First-principles data

Task: estimate the PET-OMAD-S (machine-learned potential) result for CMoSi2WY2 [Cm] (+2% uniaxial strain along [001], other dimensions held).
Answer: elastic strain energy 4.466 meV per atom and axial stress under uniaxial loading (tensile positive) 4.067 GPa